Simulation summary

KTi6Ru6Al2Bi2 in P-4m2, temperature: 1200 / PET-MAD, by classical dynamics at 300 K / linear thermal expansion at 300 K in dynamics under a universal potential 12.5 10⁻⁶/K
alpha-ThSi2-type lanthanum disilicide, temperature: 1200 / PET-MAD, by classical dynamics at 300 K / linear thermal expansion at 300 K in dynamics under a universal potential 17.3 10⁻⁶/K
TaNbC2 in I41/amd, temperature: 1600 / PET-MAD, by classical dynamics at 300 K / linear thermal expansion at 300 K in dynamics under a universal potential 7.4 10⁻⁶/K
Ca2YTh3Sb6 in C2/m, temperature: 1200 / PET-MAD, by classical dynamics at 300 K / linear thermal expansion at 300 K in dynamics under a universal potential 10.8 10⁻⁶/K
Na2NiGa6Al20O41 in C2/m, temperature: 1600 / PET-OMat, by classical dynamics at 300 K / linear thermal expansion at 300 K in dynamics under a universal potential 8.8 10⁻⁶/K